Compound	Symmetry	System	Theory	Strain energy E_s [meV/atom]	Average in-plane stress (tensile positive) [GPa]
Rb4Au7Sn2	R-3m	+2.25% biaxial strain in the (11-20) plane	PET-OMAD-S (machine-learned potential)	4.480	1.083